DFT results

With r2SCAN+U, we obtain for orthorhombic In₂NiEu (Cmcm, orthorhombic) an average spin moment per Eu atom including induced moments of 7.21 μ_B. Calculations on orthorhombic Eu₂OI₂ (Ibam, orthorhombic) with r2SCAN+U yield an average spin moment per Eu atom including induced moments of 6.97 μ_B. With r2SCAN+U, we obtain for SmTiO3 (Pnma) an average spin moment per Ti atom including induced moments of 1 μ_B. With r2SCAN, we obtain for ZnRuTeO6 (P42nm) an average spin moment per Ru atom including induced moments of 2 μ_B. With r2SCAN, we obtain for monoclinic FeZrHf (C2/m, monoclinic) (remark: With all its spins parallel, the crystal lies 9.4 meV per spin above this order in r2SCAN, which is far less than in the model. So its spins don't follow the model, and none of these values can be relied on) an average spin moment per Fe atom including induced moments of 0.89 μ_B. With r2SCAN, we obtain for rhombohedral Al₂Cr₂V₃ (R3̄m, rhombohedral) an average spin moment per Cr atom including induced moments of 2.39 μ_B. With r2SCAN, we obtain for V3Zn4 (P63/m) (remark: With all its spins parallel, the crystal lies 44 meV per spin above this order in r2SCAN, which is far less than in the model. So its spins don't follow the model, and none of these values can be relied on) an average spin moment per V atom including induced moments of 1.54 μ_B. Calculations on V5CrRu2 (I4/mmm) with r2SCAN yield an average spin moment per Cr atom including induced moments of 0.89 μ_B. Calculations on CuO (I4/m) with r2SCAN yield an average spin moment per Cu atom including induced moments of 0.78 μ_B. Calculations on rhombohedral Gd₂Cs₃Cl₉ (R3̄c, rhombohedral) with r2SCAN+rVV10 yield an average spin moment per Gd atom including induced moments of 7 μ_B. Calculations on orthorhombic CoLiNa₄F₈ (Cmmm, orthorhombic) with r2SCAN+U yield an average spin moment per Co atom including induced moments of 4 μ_B. With r2SCAN+U, we obtain for monoclinic MnZnLa₂O₆ (C2/m, monoclinic) an average spin moment per Mn atom including induced moments of 3 μ_B. Calculations on tetragonal AlFeCr (I4mm, tetragonal) with r2SCAN (remark: With all its spins parallel, the crystal lies 131 meV per spin above this order in r2SCAN, which is far less than in the model. So its spins don't follow the model, and none of these values can be relied on) yield an average spin moment per Cr atom including induced moments of 2.59 μ_B and an average spin moment per Fe atom including induced moments of 1.59 μ_B. With r2SCAN, we obtain for rhombohedral BaMo₂P₃O₁₂ (R3̄c, rhombohedral) an average spin moment per Mo atom including induced moments of 2.5 μ_B. Calculations on LiLa2MoO6 (P21/c) with r2SCAN+U yield an average spin moment per Mo atom including induced moments of 1 μ_B. Calculations on Y6RhO12 (R-3) with r2SCAN yield an average spin moment per Rh atom including induced moments of 3 μ_B.